Calculated properties

WCrB (space group No. 51)
functional: r2SCAN
W 5d PDOS per atom integrated over occupied states: 4.8
centre of gravity of the occupied W 5d states with respect to the Fermi energy: -3.72 eV
Cr 3d PDOS per atom integrated over occupied states: 5.2
centre of gravity of the occupied Cr 3d states with respect to the Fermi energy: -2.38 eV
B 2p PDOS per atom integrated over occupied states: 2.6
centre of gravity of the occupied B 2p states with respect to the Fermi energy: -4.65 eV

TiNbS4 (space group No. 10)
functional: r2SCAN+rVV10
elastic modulus c44: 6.0 GPa
elastic modulus c55: 5.2 GPa
elastic modulus c66: 63.7 GPa
elastic modulus c15: 0.8 GPa
elastic modulus c25: -0.7 GPa
elastic modulus c35: 0.1 GPa

Y3MnAu5 (space group No. 148)
functional: r2SCAN+SOC
MAE/V: 0.70 MJ/m³
magnetocrystalline energy: 0.83 meV per magnetic atom

CaPd4As2 (space group No. 65)
functional: r2SCAN
N(EF): 0.39 per eV per atom

La2W2C3 (space group No. 12)
functional: r2SCAN
mean Bader charge on lanthanum atoms: 1.45 e
mean Bader charge on tungsten atoms: 1.07 e
mean Bader charge on carbon atoms: -1.68 e

V8Sn (space group I4/mmm)
functional: r2SCAN
vanadium 3d density of states at the Fermi energy per eV per vanadium atom: 0.99
tin 5s density of states at the Fermi energy per eV per tin atom: 0.016
tin 5p density of states at the Fermi energy per eV per tin atom: 0.16

Th5Sn3 (space group No. 193)
functional: r2SCAN
average Bader volume of Th: 29.8 Å^3
average Bader volume of Sn: 33.8 Å^3

LaPt2Al (space group Pnma)
functional: r2SCAN
L* (CIELAB colour): 79
a* coordinate in CIELAB color space: 1
CIE 1976 b* coordinate: 3
CIELAB chroma: 3

LiSr2RuO6 (space group No. 14)
functional: HSE06
theoretical min. direct gap: 1.01 eV

W5Sb4 (space group No. 87)
functional: r2SCAN
resistivity × MFP, worst axis: 27.1 ×10⁻¹⁶ Ω m²

Zn2PdF8 (space group No. 12)
functional: r2SCAN
shear modulus: 25.4 GPa
Young's modulus of elasticity: 69.0 GPa
ν: 0.36
ρ: 4.96 g cm⁻³
bulk modulus B: 80.0 GPa
universal elastic anisotropy index: 1.7

Mn2Ni9Zn (space group No. 123)
functional: r2SCAN
ħω_p (intraband, unscreened): 4.95 eV
lowest principal unscreened plasma frequency: 4.59 eV
energy of the lowest plasmon mode: 11.35 eV
localised surface plasmon Q factor (−ε1/ε2) for 633 nm light: 0.17
solar-weighted absorptance of an optically thick sample: 35 %
fraction of daylight transmitted by a 10-nm-thick film: 18 %

La3Ag4Zn4 (space group No. 71)
functional: r2SCAN
lanthanum 5d density of states at the Fermi energy per eV per lanthanum atom: 1.51
lanthanum 4f density of states at the Fermi energy per eV per lanthanum atom: 0.16
silver 4d density of states at the Fermi energy per eV per silver atom: 0.051
zinc 3d density of states at the Fermi energy per eV per zinc atom: 0.011

K2Mg3F8 (space group No. 12)
functional: r2SCAN
energy above hull (E_hull): 73 meV atom⁻¹
E_coh: 4.63 eV per atom
ρ: 2.64 g cm⁻³

Cs2Pd3Se4 (space group No. 69)
functional: r2SCAN+rVV10
elastic modulus c11: 57.3 GPa
elastic modulus c12: 25.8 GPa
elastic modulus c13: 12.8 GPa
elastic modulus c22: 61.4 GPa
elastic modulus c23: 16.7 GPa
elastic modulus c33: 26.6 GPa

Y5Sb4P (space group I4/mmm), 121Sb Mössbauer spectrum
functional: r2SCAN+rVV10
average Mössbauer isomer shift (IS) referenced to InSb: 1.43 mm/s